DFT results

- Ba2ScGaO4F2 (space group I4/mmm): DFT (PBE) (remark: doubtful: it includes the strain energy of another functional's geometry) energy relative to the composition-weighted average of BaGaO2F and BaScO2F in their P4/mmm forms -24.09 meV atom⁻¹